Simulation summary

(101)-oriented alpha-cristobalite SiO2 with 4.9 Q3 Si-OH surface sites per nm², band of the Si-O stretch of OH bonded to Si (mixed with the bend of OH bonded to Si; motion of the slab's own bonds; the higher in wavenumber of 2 such; one mode per cell) at the reacting site before the step O-H* + Ir(MeCp)(chd) → O-Ir(chd)* + MeCpH (chd = 1,3-cyclohexadiene), computational cell 1.6 nm² in area | r2SCAN+rVV10 (remark: not checked against measurements) | infrared intensity I_⊥ (per cell, field perpendicular to the surface plane): 0.5 km/mol
β-Si3N4(0001) with surface densities of 6.0 nm⁻² for NH2 and 6.0 nm⁻² for NH, band of the bend of NH bonded to two Si (the highest in wavenumber of 3 such; one mode per cell) at the reacting site after the step N-H* + B2H6 → N-B2H5* + H2, computational cell 1.5 nm² in area | GGA-PBEsol (remark: not checked against measurements; the product may have lower forms) | infrared intensity I_⊥ (per cell, field perpendicular to the surface plane): 12 km/mol